LDA run on Hf3Bi [Pm-3n] finished: density of states within about 0.2 eV of the Fermi level = 1.217 states/eV per atom
r²SCAN run on tetragonal YC2 [I4/mmm] finished: density of states within about 0.2 eV of the Fermi level = 0.246 states/eV per atom, mean Fermi velocity = 9.535 10⁵ m/s
PBEsol run on Zr4ZnInN2 [P-6m2] finished: density of states within about 0.2 eV of the Fermi level = 0.364 states/eV per atom, shear modulus (Hill average) = 84.48 GPa, Young's modulus (Hill average) = 211.2 GPa, elastic constant C11 = 252.5 GPa, elastic constant C12 = 72.10 GPa, elastic constant C13 = 98.70 GPa
r²SCAN run on ScAu2Sn [I4/mmm] finished: density of states within about 0.2 eV of the Fermi level = 0.347 states/eV per atom, mean Fermi velocity = 9.121 10⁵ m/s, Drude plasma energy (mean over directions) = 6.285 eV, Drude plasma energy (in the basal plane) = 6.282 eV, Drude plasma energy (along c) = 6.293 eV, resistivity times mean free path, ρλ (mean over directions) = 11.86 10⁻¹⁶ Ω m²
mBEEF run on Ca2Ru [Fm-3m] finished: density of states within about 0.2 eV of the Fermi level = 0.884 states/eV per atom, mean Fermi velocity = 2.086 10⁵ m/s
r²SCAN run on Sb3AlAs4 [P3m1], on the lattice of In3AlAs4 finished: density of states within about 0.2 eV of the Fermi level = 0.380 states/eV per atom
LDA run on hexagonal close-packed Al, +3.6% shear strain between [1-100] and [0001] finished: density of states within about 0.2 eV of the Fermi level = 0.411 states/eV per atom, mean Fermi velocity = 14.61 10⁵ m/s, shear stress = 0.661 GPa
PBEsol run on V8Au [I4/mmm], -1% biaxial strain in the (001) plane finished: density of states within about 0.2 eV of the Fermi level = 0.978 states/eV per atom, energy relative to the unstrained cell = 2.486 meV/atom, mean in-plane stress, positive in tension = -3.062 GPa
r2SCAN+SOC run on NbPt [Amm2], +1% uniaxial strain along [001] finished: density of states within about 0.2 eV of the Fermi level = 0.876 states/eV per atom
OFR2 run on ZrVGe [P4/nmm] finished: density of states within about 0.2 eV of the Fermi level = 0.451 states/eV per atom
PBEsol run on Au2TiAl [P4/mmm] finished: density of states within about 0.2 eV of the Fermi level = 0.715 states/eV per atom, spin polarisation near the Fermi level = -6.47 %, largest spin moment on one atom = 0.475 μB, Drude plasma energy (mean over directions) = 5.544 eV, Drude plasma energy (in the basal plane) = 5.877 eV, Drude plasma energy (along c) = 4.808 eV
r²SCAN run on BiCuO4 [Cmmm], +1% biaxial strain in the (001) plane, other dimensions held finished: density of states within about 0.2 eV of the Fermi level = 0.384 states/eV per atom, energy relative to the unstrained cell = 2.555 meV/atom, mean in-plane stress, positive in tension = 3.355 GPa